Simulation summary

Task: estimate the LDA+U result for a (010)-oriented surface of monoclinic SrAgCrTe₃ (No. 11) (8.4 Å thick).
Answer: max. atomic spin moment m_s 3.580 Bohr magnetons

Task: estimate the HISS result for Na2AuCoO4 (Amm2) (remark: not the ground state).
Answer: max. atomic spin moment m_s 1.783 Bohr magnetons

Q: What does DFT-r2SCAN give for monoclinic Ca₃EuP₂Br₂ (No. 6)?
A: The max. atomic spin moment m_s is 6.554 Bohr magnetons and the energy of mixing ΔE_mix (reference states: Eu₂PBr and Ca₂PBr, both in space group R3̄m) is 7.207 meV/atom.

Task: estimate the DFT-PBEsol result for triclinic Mg₆Ti₁₁BiO₃₀ (No. 1).
Answer: max. atomic spin moment m_s 0.145 Bohr magnetons

Task: estimate the DFT-PBEsol result for a (001)-oriented surface of tetragonal Np₂Se₅ (No. 137) (10.3 Å thick) (remark: doubtful: the k-mesh, or the interpolation on it, may be too coarse).
Answer: max. atomic spin moment m_s 3.343 Bohr magnetons

Task: estimate the HISS result for a (112̄0)-oriented surface of trigonal Ir₂InO₆ (No. 162) (7.7 Å thick) (remark: doubtful: the cells may differ in a second way, such as a distortion that only some of them made, so their differences needn't come from the stated change).
Answer: max. atomic spin moment m_s 0.819 Bohr magnetons

Q: What does PBEsol+SOC give for CuSiO3 (Pmma) (remark: not the ground state)?
A: The max. atomic spin moment m_s is 0.635 Bohr magnetons and the magnitude of the largest atomic orbital magnetic moment is 0.064 Bohr magnetons.

Q: What does r²SCAN+D3(BJ)-ATM give for orthorhombic copper(II) tantalate (No. 71)?
A: The max. atomic spin moment m_s is 0.677 Bohr magnetons.